Computed values

Calculations on InGa2N2As(11-20) surface (space group P3m1) (film thickness 7.1 Å) with DFT-r2SCAN yield an ionization potential of 5.18 eV.

Calculations on a thin film exposing the (100) face of Rb2PBr5 (thickness t ≈ 12 Å (ordered-cell indices), Cl substitution at the outermost Br sites) with DFT-r2SCAN yield an ionization potential of 5.67 eV.

Calculations on a 2D sheet of Sb2SeTe2 (space group P-1) (layer number N = 1) with HSE06+D3 yield an ionization potential of 5.32 eV.

Calculations on a 2D sheet of PtS2 (space group Pbca) (4-layer-thick film) with r2SCAN+rVV10 yield an ionization potential of 5.42 eV.

Calculations on NaLiZnSe2(110) surface (space group C2/m) (film thickness 11.4 Å) with DFT-HSE06 yield an ionization potential of 5.71 eV.

Calculations on a 2D sheet of MoSTe (space group Pmmn) (2-layer-thick film) with HSE06+D3 yield an ionization potential of 5.40 eV.

Calculations on the (11-20) surface of BaFeTeO6 (space group P312) (5.1 Å film) with r2SCAN+rVV10 yield an ionization potential of 6.95 eV.

Calculations on Ti2N2O(010) surface (space group Cmc2_1) (film thickness 12.0 Å) with DFT-HSE06 yield an ionization potential of 5.41 eV.

With DFT (LDA), we obtain for GaBiTe2(10-10) surface (space group R-3m) (film thickness 7.6 Å) an ionization potential of 4.91 eV.

Calculations on a (010) film of MgCd4Se5 (about 9 Å thick ({110} on the underlying cubic axes), with S for the outermost Se) with DFT-HSE06 yield an ionization potential of 6.52 eV.

With DFT (LDA), we obtain for Pb4SnSTe4(010) surface (space group Cm) (film thickness 4.6 Å) an ionization potential of 4.98 eV.

Calculations on a 2D sheet of Sn5Ge3O8 (space group Pmm2) (layer number N = 1) with r2SCAN+rVV10 (remark: doubtful) yield an ionization potential of 4.91 eV.